Simulation summary

HSE06 on r2SCAN geometries run on Si (silicon) in Fd-3m, vanadium interstitial at the extrinsic Frank partial, Burgers vector 1/3⟨111⟩, line along ⟨110⟩, fault plane (111), core structure: 5/7 ring, with every atom fourfold, one defect per 15.4 Å of line (remark: the same calculation in r2SCAN missed its lab check) finished: defect–dislocation interaction energy at EF = Eg/2 above the VBM, attraction counted as positive, charge 0 at the core and +1 in bulk = 0.49 eV, defect–dislocation binding energy for q = +2, positive for attraction = 0.29 eV, defect–dislocation binding energy for q = +1, positive for attraction = 0.35 eV, defect–dislocation binding energy for q = 0, positive for attraction = 0.91 eV
HSE06 on r2SCAN geometries run on GaAs in F-43m, interstitial O at the As core of the Frank partial of vacancy type, Burgers vector 1/3⟨111⟩, line along ⟨110⟩, fault plane (111), lowest core structure found, one defect per 16.0 Å of line (remark: the same calculation in r2SCAN missed its lab check in Si) finished: defect–dislocation binding energy at EF = EV + 0.26 eV, positive for attraction = 1.67 eV, defect–dislocation binding energy at EF = EV + 1.22 eV, positive for attraction = 1.50 eV
HSE06 on r2SCAN geometries run on SiC (silicon carbide) in F-43m, magnesium on the silicon sublattice at the Si-core Lomer dislocation, Burgers vector 1/2⟨110⟩, line along ⟨110⟩, glide plane (001), core structure: 5/7 ring, one defect per 12.3 Å of line (remark: the same calculation in r2SCAN missed its lab check in Si; the crystal between the cell's cores is strongly sheared) finished: defect–dislocation binding energy for q = -1, positive for attraction = 1.95 eV, defect–dislocation binding energy for q = 0, positive for attraction = 2.06 eV, defect–dislocation binding energy for q = -2, positive for attraction = 1.71 eV
dielectric-dependent r2SCAN hybrid on r2SCAN geometries run on Ge (germanium) in Fd-3m, 30° Shockley partial dislocation with an Fe interstitial, Burgers vector 1/6⟨112⟩, line along ⟨110⟩, glide plane (111), core structure: glide set, with its core atoms paired along the line, one defect per 16.1 Å of line (remark: the same calculation in r2SCAN missed its lab check in Si; an electronic state is unsure) finished: defect–dislocation interaction energy at EF = Eg/2 above the VBM, attraction counted as positive, charge -1 at the core and +1 in bulk = 0.44 eV
HSE06 on r2SCAN geometries run on InP (indium phosphide) in F-43m, Sn substituting for In at the P core of a 30° Shockley partial, Burgers vector 1/6⟨112⟩, line along ⟨110⟩, glide plane (111), core structure: glide set, with its core atoms paired along the line, one defect per 16.7 Å of line (remark: the same calculation in r2SCAN missed its lab check in Si; includes the potential of a charged line, which depends on the cell) finished: defect–dislocation binding energy at EF = EV + 0.55 eV, positive for attraction = 0.02 eV, defect–dislocation binding energy at EF = EV + 1.29 eV, positive for attraction = 0.53 eV
dielectric-dependent r2SCAN hybrid on r2SCAN geometries run on GaN in P63mc, Cr on Ga's site at the perfect basal screw dislocation, Burgers vector 1/3⟨11-20⟩, line along ⟨11-20⟩, core structure: shuffle set, in the middle of a six-membered ring, one defect per 12.7 Å of line (remark: the same calculation in r2SCAN missed its lab check in Si) finished: defect–dislocation interaction energy at EF = Eg/2 above the VBM, attraction counted as positive, charge 0 at the core and +1 in bulk = 0.82 eV
r²SCAN run on ZnO (zinc oxide) in P63mc, Hg replacing Zn at a mixed edge–screw threading dislocation with an a+c Burgers vector, Burgers vector b = 1/3⟨11-23⟩, ξ ∥ [0001], glide plane (1-100), most stable core structure found, defect spacing of 10.4 Å along the dislocation line (remark: this method missed its lab check in Si; may not be converged with the cell's size) finished: defect–dislocation binding energy for q = 0, positive for attraction = 0.82 eV
HSE06 on r2SCAN geometries run on C (carbon) in Fd-3m, 90° Shockley partial dislocation with an C interstitial, Burgers vector 1/6⟨112⟩, line along ⟨110⟩, glide plane (111), core structure: glide set, with the double-period reconstruction, one defect per 10.1 Å of line (remark: the same calculation in r2SCAN missed its lab check in Si) finished: defect–dislocation binding energy for q = 0, positive for attraction = 7.30 eV, defect–dislocation binding energy for q = +1, positive for attraction = 7.54 eV, defect–dislocation binding energy for q = -1, positive for attraction = 8.21 eV
HSE06 on r2SCAN geometries run on AlSb (aluminum antimonide) in F-43m, Cd substituting for Al at the Sb core of a 30° Shockley partial, Burgers vector 1/6⟨112⟩, line along ⟨110⟩, glide plane (111), core structure: glide set, with its core atoms paired along the line, one defect per 17.5 Å of line (remark: the same calculation in r2SCAN missed its lab check in Si; includes the potential of a charged line, which depends on the cell) finished: defect–dislocation binding energy for q = -1, positive for attraction = 0.45 eV
dielectric-dependent r2SCAN hybrid on r2SCAN geometries run on AlN (aluminum nitride) in P63mc, interstitial magnesium at an undissociated basal-plane screw dislocation, Burgers vector 1/3⟨11-20⟩, line along ⟨11-20⟩, core structure: shuffle set, in the middle of a six-membered ring, one defect per 12.4 Å of line (remark: the same calculation in r2SCAN missed its lab check in Si; the core shifts or is rebuilt, so it depends on the defects' spacing) finished: defect–dislocation interaction energy at EF = Eg/2 above the VBM, attraction counted as positive, charge +1 at the core and +2 in bulk = 2.33 eV